DFT results

| Formula | System | Method | Remark | Result |
|---|---|---|---|---|
| cleavage of the Ge–Si bond by aqueous OH⁻ in the GeH(GeH3)2-SiH3 cluster model of SiGe | 3 additional explicit water molecules, 1 M etchant, direct pathway without adduct formation | ωB97M-V/C-PCM//B3LYP-D4 | this method missed its lab check; ωB97M-V's barriers for Ge and SiGe are far above those from measured etch rates | ΔG‡(25 °C, largest rise from reactants or any earlier minimum) 120.7 kJ mol⁻¹; lg(k/s⁻¹) per bond from Eyring theory at 25 °C and c(etchant) = 1 mol/L -8.4 |
| the aqueous cleavage of the Sn-O bond of Sn(OH)3-OGa(OH)2(H2O) (a cluster model of an oxide of In, Ga, Zn or Sn, such as IGZO or ITO) by H2O2 (keeping its O-O bond) | 3 further explicit waters, etchant at 1 mol/L, a path on which the metal first binds the new group | r²SCAN-D4/SMD//B3LYP-D4 | this method missed its lab check; the metal has fewer neighbors than in many solids, so may react far more easily than its film; the metal may hold too few waters; ωB97M-V's barriers on metals are below measured ones; forms with a further bridge, which can be much lower, were left out | ΔG‡(25 °C, largest rise from reactants or any earlier minimum) 49.3 kJ mol⁻¹; lg(k/s⁻¹) per bond from Eyring theory at 25 °C and c(etchant) = 1 mol/L 4.2 |
| the aqueous cleavage of the Si-N bond of Si(NH2)3-NHSi(CH3)3 (a cluster model of SiCN) by water | 3 further explicit waters, in pure water, associative path | ωB97M-V/C-PCM//B3LYP-D4 | this method missed its lab check; ωB97M-V's Si-N barriers are far below those from measured etch rates | ΔG‡(25 °C, largest rise from reactants or any earlier minimum) 86.4 kJ mol⁻¹; log10 of the reaction rate per bond in 1/s from the Eyring equation for pure water at 25 °C -2.3 |
| Ge–Si bond oxidation in GeH2(SiH3)-SiH3 (SiGe model cluster) by aqueous HO2⁻ | no further explicit waters, etchant at 1 mol/L, an alternative to the lowest path found, multistep oxidation | ωB97M-V/SMD//B3LYP-D4 | this method missed its lab check; rough, as a constrained structure stands in for a saddle; with so few waters the separated reactants lie too high, so the etchant seems too reactive; ωB97M-V's barriers for Ge and SiGe are far above those from measured etch rates | ΔG‡(25 °C, largest rise from reactants or any earlier minimum) 35.3 kJ mol⁻¹ |
| aqueous cleavage of the Si-Cl bond of Si(OSiH3)2(OH)-Cl (a cluster model of SiO2 with leftover Cl) by HF | 3 additional explicit H₂O, etchant at 1 mol L⁻¹, associative reaction path | ωB97M-V/C-PCM//B3LYP-D4 | this method missed its lab check | ΔG‡(25 °C, largest rise from reactants or any earlier minimum) 51.7 kJ mol⁻¹; lg(k/s⁻¹) per bond from Eyring theory at 25 °C and c(etchant) = 1 mol/L 3.7 |
| the aqueous cleavage of the Si-C bond of SiF3-CH3 (a cluster model of a low-k organosilicate) by HF2⁻ | 6 further explicit waters, etchant at 1 mol/L, associative path | ωB97M-V/SMD//B3LYP-D4 | this method missed its lab check | ΔG‡(25 °C, largest rise from reactants or any earlier minimum) 112.5 kJ mol⁻¹; lg(k/s⁻¹) per bond from Eyring theory at 25 °C and c(etchant) = 1 mol/L -6.9; log k2 (Eyring, per bond, k2 in M⁻¹ s⁻¹, 25 °C, infinite dilution) -6.9 |
| aqueous SiF3-H + HF reaction (Si-H cleavage) | 3 additional explicit H₂O, etchant at 1 mol L⁻¹, associative reaction path | ωB97M-V/SMD//B3LYP-D4 | this method missed its lab check | ΔG‡(25 °C, largest rise from reactants or any earlier minimum) 48.3 kJ mol⁻¹; lg(k/s⁻¹) per bond from Eyring theory at 25 °C and c(etchant) = 1 mol/L 4.3; log k2 (Eyring, per bond, k2 in M⁻¹ s⁻¹, 25 °C, infinite dilution) 4.5 |
| cleavage of the Si-N bond in Si(NH2)2F-NHSiH3 (a Si3N4 model cluster) by aqueous F⁻ | 6 additional explicit H₂O, etchant at 1 mol L⁻¹, associative reaction path | ωB97M-V/SMD//B3LYP-D4 | this method missed its lab check; probably overstates the barrier, as another protonated group would leave first; ωB97M-V's Si-N barriers are far below those from measured etch rates | ΔG‡(25 °C, largest rise from reactants or any earlier minimum) 62.8 kJ mol⁻¹; lg(k/s⁻¹) per bond from Eyring theory at 25 °C and c(etchant) = 1 mol/L 1.8 |
| the aqueous cleavage of the Si-O bond of Si(CH3)3-OSiH3 (a cluster model of a low-k organosilicate) by H3PO4 with H3O⁺ | 3 further explicit waters, etchant at 1 mol/L, its parts already together, direct path with no adduct | PBE0-D3(BJ)/SMD//B3LYP-D4 | this method missed its lab check | ΔG‡(25 °C, largest rise from reactants or any earlier minimum) 89.2 kJ mol⁻¹; common logarithm of the transition-state theory (TST) rate per bond per second with 1 molar pre-associated etchant at 25 °C -2.8 |
| aqueous oxidation of the Si-Ge bond of SiH-Ge at a corner of a ten-atom cage cut from silicon and capped with H, as on a (111) face, with Si elsewhere (a cluster model of SiGe) by H2O2 | 3 additional explicit water molecules, 1 M etchant, stepwise oxidation | ωB97M-V/SMD//B3LYP-D4 | this method missed its lab check; ωB97M-V's barriers for Ge and SiGe are far above those from measured etch rates | ΔG‡(25 °C, largest rise from reactants or any earlier minimum) 139.4 kJ mol⁻¹; lg(k/s⁻¹) per bond from Eyring theory at 25 °C and c(etchant) = 1 mol/L -11.6; log k2 (Eyring, per bond, k2 in M⁻¹ s⁻¹, 25 °C, infinite dilution) -11.6 |
| the aqueous cleavage of the Si-O bond of SiF3-OSiH3 (a cluster model of SiO2) by water (helped by NH3) | 3 further explicit waters, etchant at 1 mol/L, an alternative to the lowest path found, associative path | ωB97M-V/SMD//B3LYP-D4 | this method missed its lab check | ΔG‡(25 °C, largest rise from reactants or any earlier minimum) 59.7 kJ mol⁻¹ |
| water attack on GeH2(SiH3)–H (molecular model of SiGe) with Ge–H bond scission in the aqueous phase | model with 3 extra explicit waters, reacting directly in pure water without forming an adduct | ωB97M-V/C-PCM//B3LYP-D4 | this method missed its lab check; ωB97M-V's barriers for Ge and SiGe are far above those from measured etch rates | ΔG‡(25 °C, largest rise from reactants or any earlier minimum) 200.5 kJ mol⁻¹; log10 of the reaction rate per bond in 1/s from the Eyring equation for pure water at 25 °C -22.3 |
| Si nitride Si-N scission by H3PO4 (Si(NH2)F2-NH2 cluster, aqueous phase) | 3 additional explicit waters, etchant concentration 1 mol/L, associative mechanism, alternative to the lowest-energy path located | ωB97M-V/C-PCM//B3LYP-D4 | this method missed its lab check; ωB97M-V's Si-N barriers are far below those from measured etch rates | ΔG‡(25 °C, largest rise from reactants or any earlier minimum) 59.6 kJ mol⁻¹ |
| aqueous cleavage of the Sb-O bond of Sb(OH)2-OSb(OH)2 (a cluster model of the native oxide of a III-V compound of Sb) by HF | 3 additional explicit water molecules, 1 M etchant, associative mechanism, second alternative to the lowest pathway found | LC-ωPBE-D3(BJ)/SMD//B3LYP-D4 | this method missed its lab check; rough, as a constrained structure stands in for a saddle | ΔG‡(25 °C, largest rise from reactants or any earlier minimum) 48.5 kJ mol⁻¹ |
| HO2⁻-mediated Si–H bond oxidation of the SiGe model cluster Si(GeH3)3–H in aqueous solution | 3 additional explicit water molecules, 1 M etchant, stepwise oxidation | r²SCAN-D4/SMD//B3LYP-D4 | this method missed its lab check | ΔG‡(25 °C, largest rise from reactants or any earlier minimum) 46.2 kJ mol⁻¹; lg(k/s⁻¹) per bond from Eyring theory at 25 °C and c(etchant) = 1 mol/L 4.7 |
| aqueous cleavage of the Si-O bond of Si(CH2SiH3)(OH)2-OSiH3 (a cluster model of a low-k film or a silane's monolayer) by water | 3 additional explicit water molecules, pure water, associative mechanism | r²SCAN-D4/SMD//B3LYP-D4 | this method missed its lab check | ΔG‡(25 °C, largest rise from reactants or any earlier minimum) 87.5 kJ mol⁻¹; log10 of the reaction rate per bond in 1/s from the Eyring equation for pure water at 25 °C -2.5 |